Simulation summary

1. monoclinic S6ScY3 (10-3) surface in P2_1/m: r2SCAN+rVV10 specific surface energy 0.86 J m⁻²